formula  system  method  remark  base-10 logarithm of the equilibrium fractional coverage of the intact adsorbate at 250 °C, without reactions
α-cristobalite SiO2(101) with 4.9 Cl per nm²  (dimethylamino)trimethylsilane adsorbed, 1.63 nm² cell, gas at 10 Pa  transition-state theory on ωB97M-V//r2SCAN+rVV10  not checked against measurements  -8.8